r²SCAN gives Bi2Ga4O9 [Pbam] a net magnetic moment of 0.0 μB per atom.
r2SCAN+rVV10 predicts that Cu4HfTe4 [P-43m, No. 215] has a net magnetic moment of 0.0 μB per atom.
r²SCAN predicts that BaIn2 [Imma, No. 74] has a net magnetic moment of 0.0 μB per atom.
r2SCAN+rVV10 predicts that orthorhombic WTe2 has a net magnetic moment of 0.0 μB per atom.
r2SCAN+rVV10 predicts that LiNdSb2 [P4/nmm, No. 129] (remark: 4f moments left out) has a net magnetic moment of 0.0 μB per atom.
r2SCAN+rVV10 gives BaSi2 [I41/amd, No. 141] a net magnetic moment of 0.0 μB per atom.
HSE06 predicts that SrZnO2 [Pnma, No. 62] has a net magnetic moment of 0.0 μB per atom.
r²SCAN predicts that CaNi [R-3m, No. 166] (remark: the magnetic order is undecided) has a net magnetic moment of 0.1 μB per atom.
r²SCAN predicts that TaBC2 [R-3m] has a net magnetic moment of 0.0 μB per atom.
r²SCAN gives Y3Th3H8F13 [R3m] a net magnetic moment of 0.0 μB per atom.
r²SCAN gives PaZr [Pnma, No. 62] a net magnetic moment of 0.0 μB per atom.
r2SCAN+rVV10 gives Y4Nb3O12(AsO4) [P2] a net magnetic moment of 0.0 μB per atom.
r2SCAN+rVV10 predicts that K2AuSb [R3m, No. 160] has a net magnetic moment of 0.0 μB per atom.
r2SCAN+rVV10 predicts that AgGaBr4 [I41/a, No. 88] has a net magnetic moment of 0.0 μB per atom.
r2SCAN+rVV10 gives NaTiO(PO4) [P21/c] a net magnetic moment of 0.0 μB per atom.
PBEsol gives ZrGaAl2 [I4/mmm, No. 139] a net magnetic moment of 0.0 μB per atom.